Calculated properties

Task: estimate the r2SCAN+rVV10 result for the band of the O-H stretch of hydrogen-bonded OH bonded to Si (one mode per cell) at the reacting site before the step O-MoCl4* + N2H4 → O-MoCl3(NHNH2)* + HCl (earlier: MoCl5 binds at O-H and loses Cl as HCl) on Q³ α-cristobalite SiO2(101) surface (4.9 SiOH nm⁻²) (cell covering 1.6 square nanometres).
Answer: mean bond length ⟨r⟩ of the stretching bonds 0.969 Å, interatomic force constant along the bond axis, from the Cartesian Hessian 45.4 eV/Å² and H···Cl hydrogen-bond length 2.28 Å

Q: What does DFT (PBEsol) give for the band of the N-C stretch of CH3 bonded to N (mixed with the C-C stretch of CH3 bonded to C; the 3rd highest in wavenumber of 3 such; 2 modes per cell) at the reacting site after the step N-H* + Hf(NEtMe)4 → N-Hf(NEtMe)3* + HNEtMe on β-phase Si3N4 (0001) surface with areal densities of 6.0 NH2/nm² and 6.0 NH/nm² (cell covering 1.5 square nanometres) (remark: the product may have lower forms)?
A: The mean bond length ⟨r⟩ of the stretching bonds is 1.452 Å.